SnS-type SnSiS2 monolayer, SiS side up and SnS side down, relaxed from a polar start by r2SCAN+rVV10 (remark: not checked against measurements; another form is lower than the polar one) => shortest Sn-S distance (Sn with 5 neighbors) 2.58 Å, longest Sn-S distance (Sn with 5 neighbors) 3.47 Å, shortest Si-S distance (Si with 3 neighbors) 2.30 Å, longest Si-S distance (Si with 3 neighbors) 2.34 Å